First-principles data

| Crystal | Space group | Method | Result |
|---|---|---|---|
| Ba4Ge2Te5Se3 | P1 | r²SCAN+rVV10 | electron DOS effective mass 1.6 m_e; effective density of states in the conduction band at room temperature 5.2e+19 cm^-3; E_CB2 − E_CB1 0.29 eV; mh 0.54 m_e; hole DOS effective mass 0.75 m_e; effective density of states in the valence band at room temperature 1.6e+19 cm^-3 |
| Zn₂SiO₅ | Imm2, No. 44 | r2SCAN meta-GGA | electron DOS effective mass 0.52 m_e; effective density of states in the conduction band at room temperature 9.4e+18 cm^-3; E_CB2 − E_CB1 1.49 eV; mh 10 m_e; hole DOS effective mass 13 m_e; effective density of states in the valence band at room temperature 1.2e+21 cm^-3 |
| ordered Al₂CSe₀.₅S₀.₅ | I-4, No. 82 | r2SCAN meta-GGA | electron DOS effective mass 0.34 m_e; effective density of states in the conduction band at room temperature 4.9e+18 cm^-3; E_CB2 − E_CB1 1.74 eV; mh 0.81 m_e; hole DOS effective mass 2.3 m_e; effective density of states in the valence band at room temperature 8.8e+19 cm^-3 |
| Na10O3Cl4 | I4/mmm | r2SCAN meta-GGA | electron DOS effective mass 0.40 m_e; effective density of states in the conduction band at room temperature 6.3e+18 cm^-3; E_CB2 − E_CB1 0.62 eV; mh 6.7 m_e; hole DOS effective mass 10 m_e; effective density of states in the valence band at room temperature 8.1e+20 cm^-3 |
| Rb₂PtBrCl₃ | Amm2, No. 38 | r²SCAN+rVV10 | electron DOS effective mass 1.3 m_e; effective density of states in the conduction band at room temperature 3.9e+19 cm^-3; E_CB2 − E_CB1 3.27 eV; mh 8.0 m_e; hole DOS effective mass 9.0 m_e; effective density of states in the valence band at room temperature 6.8e+20 cm^-3 |
| KAgTcCl₆ | P-31c, No. 163 | r²SCAN+rVV10 | electron DOS effective mass 8.6 m_e; effective density of states in the conduction band at room temperature 6.3e+20 cm^-3; energy difference from the first conduction band to the next with the same spin 0.00 eV; hole DOS effective mass 25 m_e; effective density of states in the valence band at room temperature 3.2e+21 cm^-3; VB1–VB2 splitting in the spin channel of the VBM 0.00 eV |
| SrP | P-62m, No. 189 | r²SCAN+rVV10 | electron DOS effective mass 0.52 m_e; effective density of states in the conduction band at room temperature 9.3e+18 cm^-3; E_CB2 − E_CB1 0.39 eV; mh 0.67 m_e; hole DOS effective mass 1.1 m_e; effective density of states in the valence band at room temperature 2.8e+19 cm^-3 |
| Ba₃Y₂Cu₂PtO₁₀ | C2/m, No. 12 | r2SCAN meta-GGA | electron DOS effective mass 22 m_e; effective density of states in the conduction band at room temperature 2.6e+21 cm^-3; energy difference from the first conduction band to the next with the same spin 1.15 eV; mh 6.7 m_e; hole DOS effective mass 5.8 m_e; effective density of states in the valence band at room temperature 3.5e+20 cm^-3 |
| ZnSO₄ | Pmn2₁, No. 31 | r2SCAN meta-GGA | electron DOS effective mass 0.45 m_e; effective density of states in the conduction band at room temperature 7.6e+18 cm^-3; E_CB2 − E_CB1 1.41 eV; mh 5.2 m_e; hole DOS effective mass 9.6 m_e; effective density of states in the valence band at room temperature 7.5e+20 cm^-3 |
| Ra₂SmBiO₆ | Fm-3m, No. 225 | r2SCAN meta-GGA | electron DOS effective mass 0.90 m_e; effective density of states in the conduction band at room temperature 2.1e+19 cm^-3; E_CB2 − E_CB1 2.87 eV; mh 2.5 m_e; hole DOS effective mass 10 m_e; effective density of states in the valence band at room temperature 8.2e+20 cm^-3 |
| Pd₂As₂O₇ | C2/c, No. 15 | r2SCAN meta-GGA | electron DOS effective mass 2.3 m_e; effective density of states in the conduction band at room temperature 8.8e+19 cm^-3; E_CB2 − E_CB1 0.29 eV; mh 12 m_e; hole DOS effective mass 13 m_e; effective density of states in the valence band at room temperature 1.2e+21 cm^-3 |
| C₁₈H₃₄MgN₄O₁₄ | P-1, No. 2 | r²SCAN+rVV10 | electron DOS effective mass 6.5 m_e; effective density of states in the conduction band at room temperature 4.1e+20 cm^-3; E_CB2 − E_CB1 0.19 eV; mh 10 m_e; hole DOS effective mass 7.8 m_e; effective density of states in the valence band at room temperature 5.4e+20 cm^-3 |
| C₆H₂₀CoN₂O₁₂ | P-1, No. 2 | r²SCAN+U+rVV10 | electron DOS effective mass 16 m_e; effective density of states in the conduction band at room temperature 1.5e+21 cm^-3; energy difference from the first conduction band to the next with the same spin 0.67 eV; opposite-spin CB edge relative to the overall CB minimum 0.67 eV; mh 35 m_e; hole DOS effective mass 19 m_e |
| YOI | P4/nmm, No. 129 | r²SCAN+rVV10 | electron DOS effective mass 5.9 m_e; effective density of states in the conduction band at room temperature 3.6e+20 cm^-3; E_CB2 − E_CB1 0.00 eV; mh 0.70 m_e; hole DOS effective mass 3.7 m_e; effective density of states in the valence band at room temperature 1.8e+20 cm^-3 |
| Rb₂LiVCl₆ | C2/m, No. 12 | r²SCAN+U | electron DOS effective mass 5.5 m_e; effective density of states in the conduction band at room temperature 3.2e+20 cm^-3; energy difference from the first conduction band to the next with the same spin 0.14 eV; opposite-spin CB edge relative to the overall CB minimum 1.20 eV; mh 9.2 m_e; hole DOS effective mass 4.1 m_e |
| C₉H₈O₄S | P-1, No. 2 | r²SCAN+rVV10 | electron DOS effective mass 5.8 m_e; effective density of states in the conduction band at room temperature 3.5e+20 cm^-3; E_CB2 − E_CB1 0.07 eV; mh 2.7 m_e; hole DOS effective mass 4.0 m_e; effective density of states in the valence band at room temperature 2e+20 cm^-3 |
| KLi₂ScCl₆ | R3, No. 146 | r2SCAN meta-GGA | electron DOS effective mass 28 m_e; effective density of states in the conduction band at room temperature 3.7e+21 cm^-3; E_CB2 − E_CB1 0.01 eV; mh 9.7 m_e; hole DOS effective mass 21 m_e; effective density of states in the valence band at room temperature 2.3e+21 cm^-3 |
| KTlCu₂Br₄ | I222, No. 23 | r²SCAN+rVV10 | electron DOS effective mass 4.4 m_e; effective density of states in the conduction band at room temperature 2.3e+20 cm^-3; E_CB2 − E_CB1 1.12 eV; mh 2.1 m_e; hole DOS effective mass 2.2 m_e; effective density of states in the valence band at room temperature 8e+19 cm^-3 |
| ScRhF₆ | R-3, No. 148 | r2SCAN meta-GGA | electron DOS effective mass 11 m_e; effective density of states in the conduction band at room temperature 8.8e+20 cm^-3; E_CB2 − E_CB1 0.00 eV; mh 16 m_e; hole DOS effective mass 39 m_e; effective density of states in the valence band at room temperature 6.1e+21 cm^-3 |
| CoCrPaO₆ | P-1, No. 2 | r²SCAN+U | electron DOS effective mass 8.2 m_e; effective density of states in the conduction band at room temperature 5.9e+20 cm^-3; energy difference from the first conduction band to the next with the same spin 0.05 eV; opposite-spin CB edge relative to the overall CB minimum 0.82 eV; mh 3.6 m_e; hole DOS effective mass 4.3 m_e |
| C10H10ClNO3 | P-1 | r²SCAN+rVV10 | electron DOS effective mass 7.3 m_e; effective density of states in the conduction band at room temperature 4.9e+20 cm^-3; E_CB2 − E_CB1 0.00 eV; mh 9.2 m_e; hole DOS effective mass 9.0 m_e; effective density of states in the valence band at room temperature 6.7e+20 cm^-3 |
| Rb3SiF7 | P4/mbm | r2SCAN meta-GGA | electron DOS effective mass 0.50 m_e; effective density of states in the conduction band at room temperature 8.9e+18 cm^-3; E_CB2 − E_CB1 1.96 eV; mh 4.7 m_e; hole DOS effective mass 20 m_e; effective density of states in the valence band at room temperature 2.2e+21 cm^-3 |
| FeV₅O₁₂ | P1, No. 1 | r²SCAN+U | electron DOS effective mass 4.8 m_e; effective density of states in the conduction band at room temperature 2.6e+20 cm^-3; energy difference from the first conduction band to the next with the same spin 0.08 eV; opposite-spin CB edge relative to the overall CB minimum 0.32 eV; mh 2.5 m_e; hole DOS effective mass 1.7 m_e |
| PbHgTc2O8 | R-3m | r2SCAN meta-GGA | electron DOS effective mass 4.5 m_e; effective density of states in the conduction band at room temperature 2.4e+20 cm^-3; E_CB2 − E_CB1 0.00 eV; mh 2.7 m_e; hole DOS effective mass 2.1 m_e; effective density of states in the valence band at room temperature 7.6e+19 cm^-3 |
| Na₂CaHfS₄ | P2/m, No. 10 | r2SCAN meta-GGA | electron DOS effective mass 1.1 m_e; effective density of states in the conduction band at room temperature 2.9e+19 cm^-3; E_CB2 − E_CB1 1.52 eV; mh 0.74 m_e; hole DOS effective mass 1.3 m_e; effective density of states in the valence band at room temperature 3.6e+19 cm^-3 |
| C₁₃H₁₆O₃Si | Cc, No. 9 | r²SCAN+rVV10 | electron DOS effective mass 15 m_e; effective density of states in the conduction band at room temperature 1.5e+21 cm^-3; E_CB2 − E_CB1 0.00 eV; mh 24 m_e; hole DOS effective mass 15 m_e; effective density of states in the valence band at room temperature 1.4e+21 cm^-3 |
| Cs₃Pr₂PmSe₆ | C2/m, No. 12 | r²SCAN+rVV10 | electron DOS effective mass 1.2 m_e; effective density of states in the conduction band at room temperature 3.4e+19 cm^-3; E_CB2 − E_CB1 0.46 eV; mh 0.84 m_e; hole DOS effective mass 1.5 m_e; effective density of states in the valence band at room temperature 4.8e+19 cm^-3 |
| C₁₂H₁₁N₃O | P2₁, No. 4 | r²SCAN+rVV10 | electron DOS effective mass 8.8 m_e; effective density of states in the conduction band at room temperature 6.6e+20 cm^-3; E_CB2 − E_CB1 0.00 eV; mh 4.5 m_e; hole DOS effective mass 5.3 m_e; effective density of states in the valence band at room temperature 3e+20 cm^-3 |
| K₂UTiS₆ | Cm, No. 8 | r2SCAN meta-GGA | electron DOS effective mass 5.0 m_e; effective density of states in the conduction band at room temperature 2.8e+20 cm^-3; E_CB2 − E_CB1 0.01 eV; mh 0.71 m_e; hole DOS effective mass 2.2 m_e; effective density of states in the valence band at room temperature 8e+19 cm^-3 |
| C₈H₅F₃N₂O | P-1, No. 2 | r²SCAN+rVV10 | electron DOS effective mass 11 m_e; effective density of states in the conduction band at room temperature 8.7e+20 cm^-3; E_CB2 − E_CB1 0.01 eV; mh 3.5 m_e; hole DOS effective mass 3.3 m_e; effective density of states in the valence band at room temperature 1.5e+20 cm^-3 |
| Fr₂ThO₃ | C2/m, No. 12 | r2SCAN meta-GGA | electron DOS effective mass 0.36 m_e; effective density of states in the conduction band at room temperature 5.5e+18 cm^-3; E_CB2 − E_CB1 1.29 eV; mh 2.3 m_e; hole DOS effective mass 5.2 m_e; effective density of states in the valence band at room temperature 3e+20 cm^-3 |
| In2Se3 | I41/amd | r²SCAN+rVV10 | electron DOS effective mass 0.11 m_e; effective density of states in the conduction band at room temperature 9.4e+17 cm^-3; E_CB2 − E_CB1 0.58 eV; mh 1.2 m_e; hole DOS effective mass 3.5 m_e; effective density of states in the valence band at room temperature 1.7e+20 cm^-3 |